Calculated properties

hcp Pb (P6_3/mmc), (0001) facet / PBE / work function 3.81 eV [observed: Pb (Fm-3m): work function 4 eV (value at 0 K)]
Hg2Zr3H5 (P4/nmm), (001) facet / r²SCAN+rVV10 / work function 4.30 eV
IrSb (P6_3/mmc), (10-10) facet / PBE / work function 4.68 eV
MnV (P4/nmm), (001) facet, without spin polarization / PBE / work function 4.05 eV